compound & system & theory & remark & result \\
\hline
amorphous InGaZnO4 & Zn atom (bonded to 5 O; 3.00 Å from the defect) at interstitial H (charge -1; as H on metal; nearest metals In at 1.8 Å, In at 2.0 Å, Ga at 2.7 Å, Zn at 2.7 Å and Zn at 3.0 Å) & HSE06 on r2SCAN geometries & such values missed their lab check; a learned potential made the glass; usually not the lowest form at this charge; includes a lasting rearrangement of the glass & ⁶⁷Zn quadrupolar coupling constant C_Q 30.4 MHz \\
amorphous In-Zn-O with In:Zn = 1:1 & Zn atom (bonded to 4 O at 1.91 to 2.03 Å) (the 2nd highest in coupling of 3 such), defect-free, quenched sample 1 & r2SCAN meta-GGA & such values missed their lab check; a learned potential made the glass & ⁶⁷Zn quadrupolar coupling constant C_Q 11.3 MHz; EFG asymmetry parameter η 0.42 \\